At the r2SCAN on HSE06 geometries level, a lithium–silicon defect pair (Li_i–Si_Hf) in monoclinic hafnium dioxide [#14] (charge 0, spin 1/2, about C1 symmetry, nucleus: O with 1 Si at 1.64 Å and 2 Hf at 2.10 to 2.18 Å, 1.64 Å from the atom with the most spin) (remark: this charge is never the stable one; in a test radical the isotropic part was over 25% off the all-electron value) shows an isotropic part of the ¹⁷O hyperfine tensor of -42.9 MHz and a ¹⁷O anisotropic HFCC A_aniso (A∥ = A_iso + 2A_aniso) of -9.54 MHz.

According to ωB97M-V//r2SCAN+rVV10, acetic acid adsorbed on α-cristobalite SiO2(101) with 4.9 NH2 per nm² (coverage 0.61 × 10¹⁴ cm⁻², molecular state) (remark: not checked against measurements; the surface is metastable, as it has a lower form) has an adsorption energy (negative if bound) of -0.74 eV.